Compound  Space group  Case  Functional  Remark  Work function [eV]
ordered ScTe0.5Se0.5  P-6m2  (11-20) surface, t_film = 5.8 Å  r²SCAN+SOC  -  3.2
GaNiLa2Si2  Imm2  (010) surface, t_film = 6.3 Å  r2SCAN meta-GGA  -  3.3
Co2Ga2Sn  P-3m1  (0001) surface, 14.6 Å film  mBEEF  -  4.8
Al3Au2NiZrSc2  Amm2  (010) surface, t_film = 12.5 Å  r2SCAN meta-GGA  -  3.8
SnCo2Zr2  Cmmm  (110) surface, t_film = 14.9 Å  HSE06 hybrid DFT  -  3.5
V3Ti5C2N2  Cm  (010) surface, t_film = 10.2 Å  DFT-LDA  -  3.1
Au3Zr2Mg  P4/mmm  (110) surface, t_film = 8.7 Å  r2SCAN meta-GGA  -  3.9
NbTi2Mg  P4/mmm  (110) surface, t_film = 11.7 Å  HSE06 hybrid DFT  -  4.3
RuWO5  Pmma  (100) surface, 5.8 Å film  mBEEF  -  4.9
PdNb2S4Se2  C2/m  sheet, 2 layers  r²SCAN+D3(BJ)  -  5.4
Al5Rh4Ru  P4/mmm  (110) surface, t_film = 6.3 Å  r2SCAN meta-GGA  -  4.8
Fe5CoNi4  -  (110) film, about 8 Å thick ({310} on the underlying tetragonal axes)  GGA-PBEsol  -  4.3
La2Ni3Si2  -  (001) film, about 12 Å thick (on the ordered crystal's own axes), with Pd for the outermost Ni  r2SCAN meta-GGA  -  3.9
NbTiGe  P-62m  (10-10) surface, t_film = 5.9 Å  GGA-PBEsol  -  4.1
PdNb2Si2  P4/mbm  (100) surface, t_film = 15.9 Å  vdW-DF2  -  4.1
ZnTi  P4/mmm  (101) surface, t_film = 18.0 Å  r²SCAN+rVV10  -  4.5
AlCo2Zr2  Immm  (010) surface, t_film = 7.8 Å  r²SCAN+rVV10  -  4.3
PdRb2Se2  Immm  (100) surface, t_film = 5.7 Å  GGA-PBEsol  doubtful  3.1
LaBa2O3  -  (001)-oriented film, about 12 Å thick, orientation given in the ordered crystal's axes, with strontium in place of the outermost barium  BLYP  -  0.6
ordered HfSe0.5Te1.5  Pm  2D sheet, N = 3 layers  rVV10  -  4.9
Al2SrH2  P-3m1  (11-20) surface, t_film = 11.3 Å  vdW-DF2  -  4.1
Ga4CuCo5  P4/mmm  (101) surface, t_film = 11.1 Å  HSE06 hybrid DFT  doubtful  4.2
Nb2Pd  I4/mcm  (101) surface, 9.9 Å film  BEEF-vdW  -  4.3
La2FeCoCGe2  Cm  (010) surface, 8.0 Å film  DFT-LDA  -  4.0